pair of neutral V and Ba atoms in vacuum, lowest state found, referenced to the free atoms
functional: scalar-relativistic MP2
remark: not checked against measurements
interaction energy at a separation of 1 Å: 166.8 eV
interaction energy at a separation of 1.1 Å: 108.4 eV
interaction energy at a separation of 1.2 Å: 72.00 eV
interaction energy at a separation of 1.3 Å: 47.12 eV
interaction energy at a separation of 1.8 Å: 4.991 eV